Na3La2PuTe6 in C2/m | r²SCAN+rVV10 | electrons per atom (filled shells, La 5d) 1.8 | electrons per atom (filled shells, La 4f) 0.2 | band centre from the valence band top (filled shells, La 4f) -1.08 eV | electrons per atom (filled shells, Pu 6d) 2.1 | electrons per atom (filled shells, Pu 5f) 5.3 | band centre from the valence band top (filled shells, Pu 5f) -0.57 eV
Ni4Cu3Sn in Pmma | r2SCAN meta-GGA | mean Bader charge (Ni) -0.13 e | mean Bader charge (Cu) 0.01 e | mean Bader charge (Sn) 0.50 e
CsFeAlF6 in Pnma | r²SCAN+U | energy of formation -3.33 eV/atom
Cd2ScPaO6 in R3 | r²SCAN shifted to the HSE06 gap | refractive index at long wavelengths 2.07 | electronic permittivity 4.29 | refractive index at 589 nm 2.12 | birefringence at long wavelengths 0.033 | birefringence at 589 nm 0.035 | Abbe number 30
EuNi2Cu3 in P6/mmm | r2SCAN meta-GGA | interband ε2 (3 eV) 12 | interband ε2 (5 eV) 4.8
V6NiIr5 in P2/m | r2SCAN meta-GGA | mean Bader basin volume (V) 9.3 Å³ | mean Bader basin volume (Ni) 12.7 Å³ | mean Bader basin volume (Ir) 18.5 Å³
C2H2N4O2 in P2_1/c | r²SCAN+rVV10 | energy above hull 525 meV/atom | cohesive energy 4.55 eV/atom | density 1.89 g/cm³
Cs3In5Ga4 in I-4m2 | HSE06 hybrid DFT | calculated least direct gap 0.66 eV | calculated band gap with spin-orbit coupling 0.46 eV
Zr2SnSiTe2 in P-4m2 | r2SCAN meta-GGA | permittivity at 633 nm (ε1) 14 | permittivity at 633 nm (ε2) 17
Rb3CdSn4 in Pmmn | r2SCAN meta-GGA | states at the Fermi level per eV per atom of its element (Cd 4d) 0.004 | states at the Fermi level per eV per atom of its element (Sn 5s) 0.029 | states at the Fermi level per eV per atom of its element (Sn 5p) 0.41
Ti2Pd2Au in Cmcm | r2SCAN meta-GGA | energy of formation -0.58 eV/atom
SrAg2Al2 in I4/mmm | r2SCAN meta-GGA | mean Bader charge (Sr) 1.40 e | mean Bader charge (Ag) -1.24 e | mean Bader charge (Al) 0.54 e